DFT results

* I-modified Cu(111) (4.6 I nm⁻² added to the bare surface), recoil ejection of CuI from the surface, whole CuI group kicked away from the surface along its normal, ligands shared with neighbours included, 9 Cu-Cu and 2 I-Cu surface bonds, Cu 2.22 Å below the topmost atom, 0.66 nm² slab cell at 0 K, single trajectory, 6.109 eV recoil: r²SCAN molecular dynamics restoring force on the CuI group at t = 190.18 fs 0.57 eV/Å, restoring force on the CuI group at t = 226.05 fs 0.58 eV/Å, restoring force on the CuI group at t = 261.74 fs 0.56 eV/Å, restoring force on the CuI group at t = 309.57 fs 0.74 eV/Å, restoring force on the CuI group at t = 363.38 fs 0.84 eV/Å, restoring force on the CuI group at t = 429.15 fs 0.55 eV/Å